DFT results

wurtzite GaN co-doped with Mg (16.7% of cation sites) and Ti (16.7% of cation sites) (σ = 0, Ga32Mg8Ti8N48 SQS (one configuration), lowest path found for P reversal of 48 f.u., no constraint on the path) was studied in HSE06 on r2SCAN+rVV10 geometries (remark: not checked against measurements), where its switching barrier equals 87.3 meV per formula unit. Within RPBE ΔSCF on r2SCAN+rVV10 geometries, a Cl atom (in Cl3Si; bonded to Si, and to Al of the surface) of reacted SiCl4 (split into Cl3Si (on Al and Ni) and Cl (on Al and Ni)) on clean NiAl(110) surface (adsorbed at a surface density of 1.08 × 10¹⁴ per cm²) (remark: not checked against measurements; other products may be lower) is found to have a core-level Cl 2p3/2 binding-energy shift (relative to Cl bonded to Si in gaseous SiCl4, after adding the adsorbate-free surface's work function) of -2.80 eV. Within LAK on r2SCAN geometries, an O atom (bonded to 1 Ga and 2 Zn at 1.85 to 1.91 Å) in amorphous InGaZnO4 of low density (5.53 g/cm³) (defect-free, quenched sample 8) (remark: such values missed their lab check; a learned potential made the glass; the sign means little, as η is near 1) is found to have a quadrupole coupling C_Q of ¹⁷O of 4.72 MHz. Within B3LYP-D4/C-PCM, the aqueous cleavage of the Al-O bond of [Al(H2O)5-OH2]³⁺ by water (+3 explicit H2O, pure H2O, H2O exchange) (remark: this method missed its lab check; continuum solvation is poor at so high a charge; ωB97M-V's barriers on metals are below measured ones) is found to have a Gibbs energy rise at 25 °C (between the two points that set ωB97M-V's barrier) of 47.1 kJ/mol. The etch step F2(g) → F (on a further Si and a further Si) + F (on its neighbour Si), with the surface's Si-Si parted (the first reaction of F2 near the Si-Si back bond of (*Si)2(*SiH)SiF) on Si(100)-(2×1) passivated with one H per dimer atom (two per dimer) (surface unit cell of 1.18 nm²) was studied in r2SCAN+rVV10 (remark: not checked against measurements), where its reaction energy (from the separated reactants to the product) equals -5.65 eV. Within GGA-PBEsol, cubic LaMg3 (Fm-3m) is found to have a lattice constant a of 7.430 Å. As measured, LaMg3 (Fm-3m) has a = 7.48 Å (BiF3 type (D03)). Within PBEsol on HSE06 geometries, the V_Hf defect in orthorhombic HfO2 (Pca21) (charge -3, spin 1/2, about C1 symmetry, nucleus: O with 4 Hf at 2.16 to 2.27 Å and 1 O at 2.20 Å, 2.2 Å from the atom with the most spin) (remark: this charge is never the stable one; the electron may be partly the host's own) is found to have an isotropic ¹⁷O hyperfine coupling a of -39.9 MHz, an axial ¹⁷O hyperfine coupling b (A∥ = a + 2b) of -34.4 MHz, a quadrupole coupling eQVzz/h of ¹⁷O of -3.04 MHz and a net spin on the atom (in its Voronoi cell) of 0.213 electrons. S substituting for Cu at the (211) twin boundary in θ-CuAl2 (one solute atom per 0.74 nm²) was studied in r²SCAN (remark: not checked against measurements; the solute relaxes over 1 Å off that site), where its segregation energy from a substitutional site in bulk CuAl2 (negative if bound) (most stable site) equals -0.50 eV. molybdenum impurity at the Σ5 (310)[001] symmetric tilt boundary in fcc iridium (solute in place of Ir, solute density per area 1.07 nm⁻²) was studied in r²SCAN, where its shortest Mo-Ir distance equals 2.62 Å, its Bader charge of the Mo solute equals 1.26 e and its expansion normal to the boundary, relative to the clean one equals 0.00 Å. Within r2SCAN+rVV10, tetragonal (P42/nmc) HfO2:Eu with Eu at a cation-site fraction of 6.25% and compensating V_O at an O-site fraction of 1.56% (zero pressure, one Hf30Eu2O63 SQS) (remark: not checked against measurements; the tetragonal cell is distorted, and is tetragonal only on average; the cell is held, and may deform if free) is found to have a mean optical permittivity of 4.72. interfacial H in the Ir(111)/Ti-TiN(111) coincidence interface (Ti-terminated TiN) (one solute atom per 1.02 nm², with TiN strained 0.8% and 0.8% to fit a 16:13 surface-cell match at 13.9° rotation) was studied in GGA-PBEsol (remark: the same calculation in r2SCAN missed its lab check; an idealized interface, with no sites tried inside the TiN; the conductor would break within itself first), where its Rice-Wang change in the work of separation per solute atom (negative if embrittling) (solute on the Ir fracture surface) equals -0.68 eV. gaseous RuCl2(CO)2 (name: dicarbonyldichlororuthenium) was studied in ωB97M-V without VV10//ωB97X-D3(BJ) (remark: not checked against measurements), where its mean static electronic polarizability equals 14.2 Å³. Within r2SCAN-D4//ωB97X-D3(BJ), the gas-phase dissociative electron attachment e⁻ + MoHF4 → MoF4 + H⁻ (remark: not checked against measurements) is found to have a thermochemical threshold energy at 0 K of 1.25 eV. A Hf atom (in C7H19HfN2O; bonded to O and 2 N, and to 2 O of the surface) of the adsorbed product of the step O-Hf(NEtMe)3* + MeOH → O-Hf(NEtMe)2(OMe)* + HNEtMe (earlier: Hf(NEtMe)4 binds at O-H and loses NEtMe as HNEtMe) on (101) face of alpha-cristobalite SiO2 carrying 4.9 hydroxyls per square nanometre as single silanols (adsorbed at a surface density of 0.61 × 10¹⁴ per cm²) was studied in PBEsol ΔSCF on r2SCAN+rVV10 geometries (remark: its lab check passed, but had no case like this; its calibration, in a metal, may not carry over; the product may have lower forms; less sure for a transition metal in a compound), where its core-level Hf 4f7/2 binding energy (from the vacuum level of the adsorbate-free surface, calibrated to one measured line) equals 20.75 eV. the gas-phase reaction HfCpCl3 → HfCpCl2 + Cl was studied in ωB97M-V//PBE0-D3(BJ) (remark: not checked against measurements), where its reaction enthalpy at 298 K equals 489.5 kJ/mol. Within r2SCAN+rVV10, a Sn atom (bonded to 4 I) of gaseous tin tetraiodide (SnI4) (free molecule) is found to have a bond length Sn-I of 2.68 Å.